MoPt5 (Cmmm, orthorhombic) by r2SCAN -> DOS within ~0.2 eV of EF 1.050 states/eV per atom
Hf2GaN (P6_3/mmc, hexagonal) by HSE06 -> DOS within ~0.2 eV of EF 0.255 states/eV per atom